SrH<sub>2</sub> (strontium hydride) in Pnma, #62, fixed BaH<sub>2</sub> cell / DFT (PBEsol) / lowest zone-center optical phonon frequency (negative if imaginary) 51.05 cm-1 / mean high-frequency relative permittivity 4.084 / isotropically averaged refractive index n(λ → ∞) 2.021